Calculated properties

compound, case, functional, result
Mg5TiIr6, "(001) film, t_film ≈ 13 Å, surface ∥ parent {110}_cubic", HSE12s, work function 4.00 eV
ScCuSe2, "(110) film, slab thickness of about 11 Å, indexed in the ordered cell, Se atoms nearest the surface replaced with S", HSEsol, calculated smallest direct gap 2.132 eV